crystal	method	remark	mean bond length [angstrom]	formation energy relative to the pure elements [eV per atom]
a-Al–Ba–B–O–N (34.3 at.% Al, 10.4 at.% Ba, 2.4 at.% B, 28.1 at.% O and 24.9 at.% N)	r2SCAN+rVV10	a learned potential made the glass	2.176	-2.242
a-Si21.7Sr8.6B7.1O62.6	r2SCAN+rVV10	a learned potential made the glass	1.929	-2.986
a-Si–B–Al–Ca–O–N (15 at.% Si, 10.8 at.% B, 10 at.% Al, 5.8 at.% Ca, 40.8 at.% O and 17.5 at.% N)	r2SCAN+rVV10	a learned potential made the glass	1.829	-2.405
amorphous Si56Mg23Al13B8 oxide	r2SCAN+rVV10	a learned potential made the glass	1.740	-2.965